DFT results

r2SCAN+D3(BJ) gives tetragonal K2Ba2Hg2BiSb [P-4m2] (remark: doubtful: it includes the strain energy of another functional's geometry) a mixing energy relative to KBaHgBi and KBaHgSb in the F-43m structure of 0.087 meV per atom.